Calculated properties

- NaIr2As2 (I4/mmm): r2SCAN+rVV10 net magnetic moment 0.00 μB per atom